Simulation summary

formula & space group & system & functional & remark & result \\
\hline
non-crystalline HfO2 with 6.7 surface OH per nm² & - & reaction O-AlMe2* + H2O → O-AlMe(OH)* + CH4 (co-reactant's ligand exchange; following O-H* + AlMe3 → O-AlMe2* + CH4; the grafted Al is bonded to one O and one OH of the surface), 1.19 nm² cell & transition-state theory on r²SCAN+rVV10 & this method missed its lab check on barriers; a higher saddle may lie on the way; one patch of a glass that a learned potential made; the barrier may be largely the molecule's release from another site & log10 of the rate of crossing the barrier in s⁻¹ (from the gas at 1 Torr, per free site, 100 °C) -0.8; log10 of the rate of crossing the barrier in s⁻¹ (from the gas at 1 Torr, per free site, 200 °C) -0.3; log10 of the rate of crossing the barrier in s⁻¹ (from the gas at 1 Torr, per free site, 300 °C) 0.0; log10 of the rate of crossing the barrier in s⁻¹ (from the gas at 1 Torr, per free site, 400 °C) 0.3; log10 of the rate constant of crossing the barrier in s⁻¹ (from the adsorbed state, 100 °C) 0.5; log10 of the rate constant of crossing the barrier in s⁻¹ (from the adsorbed state, 200 °C) 3.2 \\
the reaction MoCl4* → MoCl3* + Cl* on Si-terminated Mo3Si(110) precovered with 7.4 CH3 per nm² & - & 1.35 nm² cell & r²SCAN+rVV10//rev-vdW-DF2 & the same calculation in rev-vdW-DF2 missed its lab check on clean surfaces' barriers; the layer has a lower arrangement that the search missed; the layer rearranges into a higher form than its reference, and a lower one may exist & activation barrier from the adsorbed reactant 1.26 eV; energy of the transition state relative to the gas-phase reactant 0.84 eV \\
OH/H-terminated Ge(100)-(2×1) (one of each per dimer, all OH on the same side of the dimer row) & - & surface O atom (bonded to Ge, and to Zr of the adsorbate; level with the adsorbate-free surface's top heavy atom) beside the adsorbed product of the step O-H* + Zr(NMe2)4 → O-Zr(NMe2)3* + HNMe2, coverage 0.78 per nm² & r²SCAN on r²SCAN+rVV10 geometries & the product may have lower forms & Bader charge of O (ground state) -1.28 e; Bader charge of O (with the core hole, counting its charge) -0.78 e \\
the fifth transition state in the aqueous cleavage of the Si-O bond of SiF3-OAl(OH)3⁻ (a cluster model of a silicate of Al) by OH⁻ & - & 3 further explicit waters, etchant at 1 mol/L, associative path; at this point: H transfer & ωB97M-V/SMD//B3LYP-D4 & continuum solvation is poor at so high a charge & Si-O Wiberg bond order (bond to the leaving group) 0.48; intrinsic atomic orbital charge on the central Si 1.93 e; intrinsic atomic orbital charge on the leaving O -0.86 e \\
Pt(CH3)2(CO)2 + HBr → Pt(CH3)Br(CO)2 + CH4 (gas-phase protonolysis) & - & - & transition-state theory with Eckart tunneling on r²SCAN-D4//ωB97X-D3(BJ) & the same calculation in ωB97M-V missed its lab check on rates & log10 of the rate constant in cm³ molecule⁻¹ s⁻¹ (100 °C, high-pressure limit) -20.7; log10 of the rate constant in cm³ molecule⁻¹ s⁻¹ (200 °C, high-pressure limit) -19.2; log10 of the rate constant in cm³ molecule⁻¹ s⁻¹ (300 °C, high-pressure limit) -18.2; log10 of the rate constant in cm³ molecule⁻¹ s⁻¹ (400 °C, high-pressure limit) -17.5 \\
hydroxylated (101) face of α-cristobalite SiO2 with 4.9 OH nm⁻² present as single silanols & - & band of the umbrella of CH3 bonded to Si (3 modes per cell) at the reacting site before the step O-SiMe3* + WF6 → O-WF5* + SiMe3F (earlier: SiMe3(NMe2) binds at O-H and loses NMe2 as HNMe2), 1.6 nm² cell & r²SCAN+rVV10 & such values missed their lab check in r2SCAN+rVV10 & harmonic wavenumber of the band's lowest mode 1268 cm-1; harmonic wavenumber of the band's highest mode 1279 cm-1 \\
reaction Al(CH3)2Cl* → Al(CH3)2* + Cl* on Al-terminated θ-CuAl2(001) precovered with 2.2 hfac per nm² & - & 1.83 nm² cell, hfac: hexafluoroacetylacetonate & rev-vdW-DF2 & this method missed its lab check on clean surfaces' barriers; the layer rearranges into a lower form than its reference; the layer has a lower arrangement that the search missed; the surface itself rearranges; counts from the reactant's rearranged layer; the top may be too high, as its layer is in a higher form than the reactant's; the search may have missed a lower arrangement of the layer & activation barrier from the adsorbed reactant 0.54 eV \\
amorphous ternary oxide containing gallium and zinc in a mole ratio of 1 to 1 & - & Ga atom (bonded to 4 O at 1.83 to 1.86 Å), defect-free, quenched sample 7 & r2SCAN & such values missed their lab check; a learned potential made the glass & quadrupole coupling C_Q of ⁷¹Ga -8.0 MHz; field-gradient asymmetry η 0.57 \\
W at the Σ3 (111)[1-10] symmetric tilt grain boundary in fcc Ir & - & substituting for Ir on the boundary plane, one solute atom per 0.77 nm² & r2SCAN & this method missed its lab check & segregation energy from a substitutional site in bulk Ir (negative if bound) -0.06 eV \\
Ni adatom on single-layer 1T-ZrS2 & - & - & HSE06+D3(BJ)//r²SCAN+rVV10 & the same calculation in r2SCAN+rVV10 missed its lab check on metal adatoms & adsorption energy from the free atom (negative if bound) -3.598 eV \\
perovskite-type SrTiO3 in which barium replaces 2 of the strontium atoms and zirconium replaces 2 of the titanium atoms in 8 formula units & - & one quasi-random cell, stress-free, space group Cc & r²SCAN+rVV10 & not checked against measurements & effective coordination number of Sr 10.5; largest displacement of Sr from its ideal site 0.18 Å; mean bond length of Ti 1.946 Å; shortest bond of Ti 1.837 Å; effective coordination number of Ti 5.4; largest displacement of Ti from its ideal site 0.17 Å \\
pristine Rh(111) & - & Ga atom (in ClGa; bonded to Cl, and to 3 Rh of the surface) of reacted GaCl3 (split into ClGa (on Rh) and 2 × Cl (on Rh)), coverage 1.01 per nm² & r²SCAN on r²SCAN+rVV10 geometries & other products may be lower & Bader charge of Ga (ground state) 0.89 e; Bader charge of Ga (with the core hole, counting its charge) 0.86 e; adsorbate's gain of Bader electrons with the core hole (which overstates the charge transfer) 1.01 \\
Cu(111) surface under thermal ALD of Cu with [CuI]3, HI and H2 supplied in turn & - & doses: 10 Pa for 2 s then 100 Pa for 10 s then 100 Pa for 10 s, with 5 s purges & a mean-field microkinetic model on RPBE//rev-vdW-DF2 (worse than guessing on published processes) & this model missed its lab check; growth may be false or begin too cold, as the functionals may put it too far downhill; no growth of Cu & net Cu growth per cycle (100 °C) 0.00 atoms/nm²; net Cu growth per cycle (200 °C) -0.011 atoms/nm² \\
the gas-phase protolysis Al(CH3CH(CH3)O)(CH3)(OH) + H2O → Al(CH3CH(CH3)O)(OH)2 + CH4 & - & - & PBE0-D3(BJ)//ωB97X-D3(BJ) & the same calculation in ωB97M-V missed its lab check on activation energies & activation enthalpy at 298 K (from separated reactants, singlet path) -11.9 kJ/mol \\
RhSi & Pnma, #62 & interstitial Pd (Pd_{i}) diffusion, axes b < a < c & RPBE on r²SCAN geometries & not checked against measurements & migration barrier (along [010]) 0.62 eV; migration barrier (in all three dimensions) 1.73 eV; solution energy at the highest saddle (against bulk Pd) 3.24 eV; energy of the true interstitial above the lowest form, where it takes a host atom's site 0.21 eV; migration barrier as a true interstitial, never resting on a host atom's site 1.42 eV \\
one Ca atom on free-standing monolayer 1H-WSe2 with two neighbouring empty Se columns & - & - & r²SCAN+rVV10 & not checked against measurements; an electronic state is unsure; the highest hop lies on one face, not in the crossing; assumes that the spin changes freely; leaving the opening costs more & barrier to pass through the sheet from where it lands 1.86 eV \\
amorphous ternary oxide containing indium and zinc in a mole ratio of 2 to 1 & - & O atom (neighbours Zn at 2.06 Å (which has 4 O), In at 2.14 Å (3 O), In at 2.18 Å (6 O), In at 2.22 Å (6 O); 2.82 Å from the defect) at an O vacancy holding one H (charge -1; as H on metal; the missing O was bonded to 3 In; nearest metals In at 1.8 Å, In at 2.1 Å, In at 2.7 Å, In at 3.5 Å and In at 3.6 Å) & LAK ΔSCF on r²SCAN geometries & not checked against measurements; a learned potential made the glass; it may ionize in a larger cell; metals trap two of the electrons, and in HSE06 such forms are almost never as stable as charge +1; without the cell's charged background, about 0.2 eV higher per unit of positive charge & core-level O 1s binding-energy shift (relative to its element's mean in the defect-free film) -0.01 eV \\
amorphous ternary oxide containing indium and gallium in a mole ratio of 1 to 5 & - & Ga atom (bonded to 5 O at 1.85 to 2.12 Å), defect-free, quenched sample 3 & r2SCAN & such values missed their lab check; a learned potential made the glass; the sign means little, as η is near 1 & quadrupole coupling C_Q of ⁷¹Ga 16.3 MHz; field-gradient asymmetry η 0.94 \\
TiO2 glass & - & reaction Ti-O + CH3OH → Ti-OCH3 + H-O of one molecule with one Ti-O bond, at one 1.84 Å bond picked for a low transition state, with the attacked Ti bonded to 6 O, and the leaving O to 2 Ti at an angle of 101° to the bond & rev-vdW-DF2 on r²SCAN+rVV10 geometries & the same calculation in r2SCAN+rVV10 missed its lab check on reaction energies; a learned potential made the glass; other bonds change too; the search is unsure in glasses with a metal; includes a lasting rearrangement of the glass & reaction energy (from the free gas and the empty glass, negative if favourable) 0.32 eV \\
hydrolysis of GeH(SiH3)2–SiH3 (a cluster mimicking SiGe) at the Ge–Si bond promoted by NH3(aq) & - & 3 further explicit waters, etchant at 1 mol/L, direct path with no adduct & ωB97M-V/C-PCM//B3LYP-D4 & this method missed its lab check; the change with temperature is unreliable; ωB97M-V's barriers for Ge and SiGe are far above those from measured etch rates & log10 of the Eyring rate per bond in s⁻¹ (80 °C, 1 mol/L of etchant) -15.7 \\
RhAl & Pm-3m, #221 & Ag diffusion by exchange with a vacancy, on Rh's site, paired with a vacancy of Rh, rich limits set by the pure elements or spontaneous vacancies, ignoring other compounds & r2SCAN & this method missed its lab check; an upper bound; diffusion in real samples may be far faster & activation energy of diffusion with equilibrium vacancies (Rh-rich) 5.12 eV; activation energy of diffusion with equilibrium vacancies (Al-rich) 3.34 eV \\
amorphous Si3N4 surface terminated with 4.3 NH2 and 4.3 NH per nm² & - & etch step (*N)Si(OH)3 + H2O(g) → *NH + Si(OH)4(g) (H2O breaking the last Si-N back bond, with a neighbouring group of the surface as the proton's relay; once the site has reacted with 2 H2O), at the Si that starts bonded to O at 1.63, O at 1.64, O at 1.64 and N at 1.71 Å, whose 1.71 Å bond breaks, 1.16 nm² cell & r²SCAN+rVV10 & its edge-sharing tetrahedra may be unusually reactive; one patch of a glass that a learned potential made; one site of one small amorphous model; the surface is metastable, as it has a lower form & zero-point correction to the reaction energy (from the separated reactants to the separated products) -0.01 eV \\
amorphous ternary oxide containing indium and zinc in a mole ratio of 1 to 5 & - & O atom (bonded to 1 In and 3 Zn; to 1 In and 2 Zn without the defect; 2.71 Å from the defect) at interstitial H (charge +1; as a hydroxyl; nearest metals Zn at 2.2 Å, Zn at 2.4 Å, Zn at 2.6 Å, Zn at 2.7 Å and In at 2.8 Å) & r2SCAN & not checked against measurements; a learned potential made the glass; without the cell's charged background, about 0.2 eV higher per unit of positive charge; with the core hole its sign may differ & initial-state O 1s binding-energy shift (relative to its element's mean in the defect-free film) 0.01 eV; initial-state O 1s binding-energy shift (relative to the same atom without the defect) 0.09 eV \\
ordered In0.125Al0.875N & Cm, #8 & interstitial Pt atom, an ordered alloy & HSE06 & a lower state may be missing; this method missed its lab check on levels & zero phonon line (electron capture at charge +1) 3.21 eV; relaxation energy (electron capture at charge +1) 1.07 eV; mean phonon energy (electron capture at charge +1) 59 meV; classical barrier to nonradiative capture (electron capture at charge +1) 1.08 eV; emission peak if radiative (electron capture at charge +1) 2.14 eV; emission width at 300 K (electron capture at charge +1) 0.65 eV \\
single Ag interstitial in borosilicate glass containing four B per 15 Si atoms & - & charge 0, mean over cells' lowest sites & PBEsol on r²SCAN geometries & not checked against measurements; the glass is a bond-switching model & solution energy (against bulk Ag) 2.94 eV; solution energy (against a free Ag atom) -0.15 eV \\
a-InGaZnO (In:Ga:Zn = 3:2:1) & - & O atom (bonded to 1 In, 1 Ga and 2 Zn; 3.51 Å from the defect) at interstitial H (charge -1; as a hydroxyl; nearest metals Zn at 2.4 Å, Zn at 2.6 Å, Ga at 2.7 Å, In at 2.7 Å and In at 3.0 Å) & LAK on r²SCAN geometries & such values missed their lab check; a learned potential made the glass; metals trap two of the electrons, and in HSE06 such forms are almost never as stable as charge +1; includes a lasting rearrangement of the glass & quadrupole coupling C_Q of ¹⁷O -3.53 MHz \\
surface step Co(CH2CHCH2)(CO)3(ads) → Co(CO)3(ads) + CH2CHCH2(ads) on Co/Si-terminated CoSi(100) with a preadsorbed I coverage of 5.1 nm⁻² & - & 1.56 nm² cell & rev-vdW-DF2 & - & Co-C distance in the transition state (breaking bond) 2.97 Å; magnitude of the transition state's imaginary frequency (rigid slab) 98 cm-1; net Bader charge on the adsorbate in the transition state -0.96 e; zero-point correction to the forward barrier -0.03 eV \\
elementary step Pt(CH2CHCH2)2* + O* → Pt(CH2CHCH2)(CH2CCH2)* + OH* on Pt(111) & - & - & harmonic transition-state theory on r²SCAN+rVV10//rev-vdW-DF2 & the same calculation in rev-vdW-DF2 missed its lab check on barriers & log10 of the forward rate constant in s⁻¹ (200 °C, per site at unit coverages) 0.4; log10 of the forward rate constant in s⁻¹ (300 °C, per site at unit coverages) 2.8; log10 of the forward rate constant in s⁻¹ (400 °C, per site at unit coverages) 4.4; log10 of the backward rate constant in s⁻¹ (300 °C, per site at unit coverages) 2.4 \\
amorphous ternary oxide containing gallium and zinc in a mole ratio of 2 to 1 & - & Zn atom (bonded to 4 O; 3.49 Å from the defect) at an O vacancy with one H 4.1 Å away (charge -1; as H on metal; the missing O was bonded to 2 Ga and 1 Zn; the metals nearest to the vacant site are Zn at 1.3 Å, Ga at 1.4 Å, Ga at 2.5 Å, Ga at 3.3 Å and Ga at 3.7 Å) & LAK on r²SCAN geometries & such values missed their lab check; a learned potential made the glass; metals trap two of the electrons; includes a lasting rearrangement of the glass & quadrupole coupling C_Q of ⁶⁷Zn 25.7 MHz \\
ZrSi2 & Cmcm, #63 & interstitial Ar (Ar_{i}) diffusion, at rest Ar takes a site of Si and pushes that atom out, at the highest saddle for diffusion within the (010) plane, Ar next to 2 Zr and 6 Si, host Si displaced off the lattice sites & r2SCAN & rough, from a coarse k-mesh & relaxation volume 29.3 Å³ \\
gallium and lutetium co-doped zinc blende AlN, 12.5 at.% Ga and 12.5 at.% Lu on the cation sublattice & - & stress-free, one quasi-random Al36Ga6Lu6N48 cell & r2SCAN & not checked against measurements & energy relative to the wurtzite phase 48.9 meV per formula unit \\
CH3C(CH2)CH3 adsorbed on the Al-terminated Ni2Al3(10-11) surface & - & - & r²SCAN+rVV10//rev-vdW-DF2 & the same calculation in rev-vdW-DF2 missed its lab check & adsorption energy (negative if bound) -1.55 eV; formation energy (against CH4(g) and H2(g)) 2.15 eV \\